Computed values

## reaction of [Pt(OH)₄(H₂O)₂] with C₃H₄N₂ in water to give [Pt(C₃H₄N₂)(OH)₄(H₂O)] and H₂O, ligand, in any protonation state: imidazole
r2SCAN-D4/SMD//B3LYP-D4 with 12 explicit outer waters results
remark: not checked against measurements, and ωB97M-V/SMD's mean absolute error on binding constants is 2.5 log units
log10(Keq) at T = 25 °C: 9.6

## reaction of [CrO₂(OH)₂] with H₃PO₄ in water to give [CrO₃(H₃PO₄)] and H₂O, ligand, in any protonation state: phosphate
ωB97M-V/C-PCM//B3LYP-D4 with no outer waters results
remark: not checked against measurements, and ωB97M-V/SMD's mean absolute error on binding constants is 9.3 log units
log10(Keq) at T = 25 °C: -1.8

## reaction [Ti(OH)₄(H₂O)₂] + C₆H₁₅NO₃ ⇌ [Ti(C₆H₁₃NO₃)(OH)₂] + 4 H₂O in aqueous solution, ligand, in any protonation state: triethanolamine
r2SCAN-D4/SMD//B3LYP-D4 with 12 explicit outer waters results
remark: not checked against measurements, and ωB97M-V/SMD's mean absolute error on binding constants is 2.5 log units
log10(Keq) at T = 25 °C: 11.8

## the aqueous equilibrium [TeO(H3SiO4)(OH)4]⁻ + H4SiO4 ⇌ [TeO(H3SiO4)2(OH)3]⁻ + H2O, ligand, in any protonation state: silicate
ωB97M-V/SMD//B3LYP-D4 with no outer waters results
remark: not checked against measurements, and ωB97M-V/SMD's mean absolute error on binding constants is 9.3 log units
log10(Keq) at T = 25 °C: 0.6
standard Gibbs free energy of reaction at 25 °C: -3.7 kJ mol⁻¹

## equilibrium [SiO(OH)₃]⁻ + C₉H₇NO ⇌ [Si(C₉H₆NO)(OH)₄]⁻ in aqueous solution, ligand, in any protonation state: 8-hydroxyquinolinate
ωB97M-V/SMD//B3LYP-D4 with 12 explicit outer waters results
remark: not checked against measurements, and ωB97M-V/SMD's mean absolute error on binding constants is 2.5 log units
log10(Keq) at T = 25 °C: -1.7
standard Gibbs free energy of reaction at 25 °C: 9.9 kJ mol⁻¹

## the aqueous equilibrium [Zr(OH)4(H2O)2] + C9H7NO ⇌ [Zr(C9H6NO)(OH)3(H2O)] + 2 H2O, ligand, in any protonation state: 8-hydroxyquinolinate
LC-ωPBE-D3(BJ)/SMD//B3LYP-D4 with no outer waters results
remark: not checked against measurements, and ωB97M-V/SMD's mean absolute error on binding constants is 9.3 log units
log10(Keq) at T = 25 °C: 8.4

## reaction of [ReO₃(OH)(H₂O)] with C₂H₅NO₂ in water to give [ReO₃(C₂H₄NO₂)(H₂O)] and H₂O, ligand, in any protonation state: glycinate
PBE0-D3(BJ)/SMD//B3LYP-D4 with 12 explicit outer waters results
remark: not checked against measurements, and ωB97M-V/SMD's mean absolute error on binding constants is 2.5 log units; a species may have a lower form
log10(Keq) at T = 25 °C: 1.6

## the aqueous equilibrium [Mo(OH)4(H2O)2] + C3H4O4 ⇌ [MoO(C3H2O4)(H2O)3] + 2 H2O, ligand, in any protonation state: malonate
ωB97M-V/C-PCM//B3LYP-D4 with no outer waters results
remark: not checked against measurements, and ωB97M-V/SMD's mean absolute error on binding constants is 9.3 log units
log10(Keq) at T = 25 °C: 10.5

## exchange equilibrium [Ge(OH)₆]^2- + C₆H₅NO₂ <=> [Ge(C₆H₄NO₂)(OH)₅]^2- + H₂O in aqueous medium, ligand, in any protonation state: picolinate
ωB97M-V/SMD//B3LYP-D4 with 12 explicit outer waters plus a DLPNO-CCSD(T) correction found without them results
remark: not checked against measurements, and ωB97M-V/SMD's mean absolute error on binding constants is 2.5 log units
log10(Keq) at T = 25 °C: 3.5

## equilibrium [MoO₃(OH)]⁻ + C₆H₆O₃ ⇌ [MoO₃(C₆H₅O₃)(H₂O)]⁻ in aqueous solution, ligand, in any protonation state: maltolate
ωB97M-V/SMD//B3LYP-D4 with 12 explicit outer waters plus a DLPNO-CCSD(T) correction found without them results
remark: not checked against measurements, and ωB97M-V/SMD's mean absolute error on binding constants is 2.5 log units
log10(Keq) at T = 25 °C: 5.6

## ligand-exchange equilibrium [Zr(OH)₂(H₂O)₆]²⁺ + C₄H₆O₅ ⇌ [Zr(C₄H₄O₅)(H₂O)₅]²⁺ + 3 H₂O in water, ligand, in any protonation state: L-malate
ωB97M-V/SMD//B3LYP-D4 with 12 explicit outer waters results
remark: not checked against measurements, and ωB97M-V/SMD's mean absolute error on binding constants is 2.5 log units
log10(Keq) at T = 25 °C: 5.9
standard Gibbs free energy of reaction at 25 °C: -33.8 kJ mol⁻¹

## reaction of [Hf(OH)₄(H₂O)₂] with C₇H₆O₂ in water to give [Hf(C₇H₅O₂)(OH)₃(H₂O)₂] and H₂O, ligand, in any protonation state: benzoate
r2SCAN-D4/SMD//B3LYP-D4 with 12 explicit outer waters results
remark: not checked against measurements, and ωB97M-V/SMD's mean absolute error on binding constants is 2.5 log units
log10(Keq) at T = 25 °C: 6.6

## reaction [Ru(OH)₄(H₂O)₂] + C₄H₆O₆ ⇌ [Ru(C₄H₃O₆)(OH)(H₂O)₂] + 3 H₂O in aqueous solution, ligand, in any protonation state: L-tartrate
PBE0-D3(BJ)/SMD//B3LYP-D4 with 12 explicit outer waters results
remark: not checked against measurements, and ωB97M-V/SMD's mean absolute error on binding constants is 2.5 log units
log10(Keq) at T = 25 °C: 9.0

## reaction of [ReO₃(OH)(H₂O)] with C₆H₈O₇ in water to give [ReO₂(C₆H₆O₇)(OH)(H₂O)] and H₂O, ligand, in any protonation state: citrate
ωB97M-V/C-PCM//B3LYP-D4 with no outer waters results
remark: not checked against measurements, and ωB97M-V/SMD's mean absolute error on binding constants is 9.3 log units
log10(Keq) at T = 25 °C: -1.3

## reaction [Mo(OH)₄(H₂O)₂] + H₄SiO₄ ⇌ [Mo(H₃SiO₄)(OH)₃(H₂O)] + 2 H₂O in aqueous solution, ligand, in any protonation state: silicate
r2SCAN-D4/SMD//B3LYP-D4 with 12 explicit outer waters results
remark: not checked against measurements, and ωB97M-V/SMD's mean absolute error on binding constants is 2.5 log units
log10(Keq) at T = 25 °C: -1.0

## exchange equilibrium [WO₂(C₂O₄)(OH)₂]^2- + C₂H₂O₄ <=> [WO₂(C₂HO₄)(C₂O₄)(OH)]^2- + H₂O in aqueous medium, ligand, in any protonation state: oxalate
ωB97M-V/C-PCM//B3LYP-D4 with no outer waters results
remark: not checked against measurements, and ωB97M-V/SMD's mean absolute error on binding constants is 9.3 log units
log10(Keq) at T = 25 °C: 7.9